Formula & Case & Theory & Remark & Result \\
\hline
bare AlAs(110) surface & reaction Te (adatom) + As (top layer) → Te (top layer) + As (adatom) (an adatom's exchange into the top layer), 1.36 nm² surface cell & HSE06-D3(BJ)//r²SCAN+rVV10 & not checked against measurements & energy barrier 0.79 eV; activation energy of the reverse reaction 0.62 eV \\
H-terminated Si(110) (one H per surface Si atom) & etch step (*Si)(*SiH)SiH2 → the surface without it + SiH2(g) (SiH2 leaving; once the site has reacted with 1 H2), 1.25 nm² surface cell & HSE06-D3(BJ)//r²SCAN+rVV10 & r2SCAN+rVV10 missed its lab check on barriers; no saddle was found & activation energy Ea 3.55 eV \\
(101)-oriented alpha-cristobalite SiO₂ with a silanol number of 4.9 OH/nm2 (all single silanols) & reaction O-H* + Pd(acac)2 → O-Pd(acac)* + Hacac (first ligand exchange), 1.63 nm² supercell & HSE06-D3(BJ)//r²SCAN+rVV10 & r2SCAN+rVV10 missed its lab check on barriers & E_act (adsorbed reactants → TS) 1.14 eV; ETS relative to the separated reactants -0.51 eV; backward activation energy from the adsorbed product complex 0.39 eV \\
(0001) β-Si₃N₄ bearing 6.0 Si-H bonds and 6.0 NH groups per nm² & etch step (*N)2(*NH)SiH + HF(g) → (*N)2SiHF···*NH2 (HF adding across the Si-N back bond (to *NH)), 1.50 nm² surface cell & HSE06-D3(BJ)//r²SCAN+rVV10 with a CCSD(T) cluster correction & r2SCAN+rVV10 missed its lab check on barriers & E_act (adsorbed reactants → TS) 1.27 eV; barrier height relative to the separated reactants 0.83 eV; reverse barrier height 0.72 eV \\
non-crystalline HfF₄ & ligand transfer F* + SnCl4 → Cl* + SnFCl3, which hands Cl to a top Hf atom (originally bonded to 6 F), 1.39 nm² surface cell & HSE06-D3(BJ)//r²SCAN+rVV10 & r2SCAN+rVV10 missed its lab check on barriers; a higher saddle may lie on the way; a lower path may exist; one site of one small amorphous model & E(TS) − E(adsorbed state) 0.31 eV; TS energy relative to separated reactants -0.43 eV; backward barrier from the adsorbed product state 0.00 eV; overall barrier including desorption (largest rise from any state to a later one) 1.28 eV \\
otherwise uncovered (110) surface of GaAs & reaction CH3* + H* → CH4(g) (recombinative desorption) at two top atoms that face each other across a trough (Ga-CH3 and As-H), 1.35 nm² surface cell & ωB97M-V//r²SCAN+rVV10 & r2SCAN+rVV10 missed its lab check on barriers & energy barrier 1.44 eV; backward barrier from the adsorbed products 2.22 eV \\
H-covered Ge(001)-2×1 & reaction SiH3CH3(g) + H* → SiH2CH3* + H2(g) (exchange with a surface group; the two bonds swap partners) at a surface Ge atom, 2.56 nm² cell & ωB97M-V//r²SCAN+rVV10 & not checked against measurements & barrier height referenced to the adsorbed state 2.66 eV; transition state energy with respect to the isolated reactants 2.32 eV; backward barrier from the adsorbed products 2.64 eV; overall energy barrier including desorption (largest rise from any state to a later one) 2.66 eV \\
bare β-Ga2O3(010) & etch step CH3F(g) → CH3 (on 1 O) + F (on 2 Ga), with the surface's Ga-O parted (CH3F breaking its C-F bond), 1.37 nm² cell & RPBE//r²SCAN+rVV10 & not checked against measurements; the surface is metastable, as it has a lower form & E_act (adsorbed reactants → TS) 1.49 eV; barrier height relative to the separated reactants 1.28 eV; reverse barrier height 2.73 eV \\